Simulation summary

CuCdGe2As4 (I-4), +1.2% biaxial strain in the (001) plane
functional: GGA-PBEsol
calculated VBM–CBM gap: 0.00 eV

thallium cobalt trichloride (P6₃/mmc, #194), ↑↑ spin arrangement
functional: WC
calculated VBM–CBM gap: 0.00 eV

MnB (Cmcm), +3% biaxial strain in the (001) plane, other dimensions held
functional: HSE
calculated VBM–CBM gap: 0.00 eV
lab value: unstrained MnB (Pnma): band gap = 0 eV (a metal, no gap)

Na₂SrBe₂F₈ (R-3m, #166)
functional: DD-PBE0
calculated VBM–CBM gap: 13.01 eV

ZnAc₂O₄ (I4/mmm, #139), +1% (001) biaxial strain, out-of-plane dimension fixed
functional: HSE
calculated VBM–CBM gap: 2.57 eV

ordered Mg₀.₅Hg₀.₅Te (Pmn2₁, #31), -0.75% strain applied along the [010] axis
functional: HSE
calculated VBM–CBM gap: 1.31 eV

CaAsF (Cmcm, #63)
functional: HSE
calculated VBM–CBM gap: 0.00 eV

Mg₃MoN₄ (Pmn2₁, #31), biaxial ε∥ = -0.75%, (010) plane
functional: HSE
calculated VBM–CBM gap: 4.34 eV